Calculated properties

Compound  Space group  Functional  Remark  DOS within ~0.2 eV of E_F [states/eV per atom]
Fe4Ni3  I4/mmm  DFT (PBEsol)  doubtful: the average over energy may be far from the value at the Fermi level itself, and can even change the other way  0.916
Cu6Sn  R-3m  WC  -  0.294